Computed values

MACE-MPA-0+D3(BJ) (machine-learned potential) predicts that tetragonal Cs$_{2}$Pb$_{2}$Br$_{5}$Cl (I4/mmm, no. 139) (remark: doubtful: the cell and its end members may not have kept one structure) has an energy of mixing from CsPbBr3 and CsPbCl3 in the Pm-3m structure of 0.572 meV/atom. DFT (r2SCAN) predicts that tetragonal Cs$_{2}$Pb$_{2}$BrCl$_{5}$ (I4/mmm, no. 139) (remark: doubtful: the cell and its end members may not have kept one structure) has an energy of mixing from CsPbBr3 and CsPbCl3 in the Pm-3m structure of 1.659 meV/atom. DFT-PBE gives CsPbBrCl2 (P4/mmm) (remark: doubtful: the cell and its end members may not have kept one structure) an energy of mixing from CsPbBr3 and CsPbCl3 in the Pm-3m structure of 1.710 meV/atom.